According to r2SCAN+rVV10, the reaction Ge-O + HCl → Ge-Cl + H-O of one molecule with one Ge-O bond in GeO₂ (amorphous) (initial state with the molecule next to one representative site: d(Ge–O) = 1.74 Å, ∠Ge–O–Ge = 127°, attacked Ge neighbors 4 O, leaving O neighbors 2 Ge) (remark: a learned potential made the glass) has a Ge···O separation of the attacked centre and the leaving atom of 1.74 Å, a distance of the molecule's chlorine atom from the attacked germanium atom of 5.42 Å, a separation between the incoming molecule's Cl and the transferred H of 1.29 Å and a distance d(O–H) between the leaving and transferred atoms of 4.29 Å.